Calculated properties

When tetragonal Th2PdC2 (#139) is calculated with r2SCAN, the formation energy from the elements is -0.57 eV per atom.

When trigonal MgIn2Te3 (#156) is calculated with r2SCAN+rVV10, the formation energy from the elements is -0.55 eV per atom.

When TbAgPo2 (P212121) is calculated with r2SCAN, the formation energy from the elements is -0.83 eV per atom.

When monoclinic Rh3Te4 (#12) is calculated with r2SCAN+rVV10, the formation energy from the elements is -0.41 eV per atom.

When trigonal Li5NiCuSi2 (#156) is calculated with r2SCAN, the formation energy from the elements is -0.28 eV per atom.

When CdSn5Te6 (R3m) is calculated with r2SCAN+rVV10, the formation energy from the elements is -0.30 eV per atom.

When trigonal Pb2Al2Te5 (#164) is calculated with rVV10, the formation energy from the elements is -0.33 eV per atom.

When orthorhombic RbScBrCl2 (#63) is calculated with r2SCAN+rVV10, the formation energy from the elements is -2.17 eV per atom.

When CsSiPTe (Cc) is calculated with r2SCAN+rVV10, the formation energy from the elements is -0.54 eV per atom.

When Mg3NF3 (Pm-3m) is calculated with r2SCAN, the formation energy from the elements is -2.81 eV per atom.

When trigonal AgIn2 (#164) is calculated with PBEsol, the formation energy from the elements is 0.00 eV per atom.

When monoclinic Li3TlCl6 (#12) is calculated with r2SCAN+rVV10, the formation energy from the elements is -1.64 eV per atom.